Within r²SCAN+rVV10, one Na atom on free-standing pristine graphene, at 6% biaxial tension (remark: this method missed its lab check) is found to have a binding energy at the global-minimum site with respect to the free atom, positive if bound of 1.50 eV, a saddle-point energy for permeation relative to the free atom of 9.36 eV, a most favorable site energy measured from bulk sodium of -0.36 eV and a transition-state energy of through-layer migration, bulk sodium as reference of 10.50 eV.

Within PBEsol on rescaled r²SCAN geometries, the W-F pair (W on Cu's site and F on Cu's site) in copper (Cu) (#225) (108-site supercell, pair separation 2.07 Å, lattice-site separation 2.53 Å, 4 common host neighbors) (remark: the same calculation in r2SCAN missed its lab check on indium's pairs in Cu and Ag) is found to have an Eb (positive if bound) of 0.202 eV.

Within rev-vdW-DF2 on r²SCAN+rVV10 geometries, single Co atom on bicrystalline freestanding monolayer h-BN, 21.8° tilt boundary, 5-7 ring structure with B-B bonds (remark: the same calculation in r2SCAN+rVV10 missed its lab check) is found to have a binding energy at the global-minimum site with respect to the free atom, positive if bound of 1.24 eV, a saddle-point energy for permeation relative to the free atom of -0.17 eV, an energy at the global minimum site vs. adatom on the pristine sheet of -0.68 eV and a transition-state energy for passing through the sheet, relative to an adatom on the pristine sheet of 0.39 eV.

Within RPBE on r²SCAN+rVV10 geometries, one Cr atom on free-standing graphene with a trivacancy (remark: the same calculation in r2SCAN+rVV10 missed its lab check) is found to have a binding energy at the global-minimum site with respect to the free atom, positive if bound of 5.04 eV and an energy at the global minimum site vs. adatom on the pristine sheet of -5.09 eV.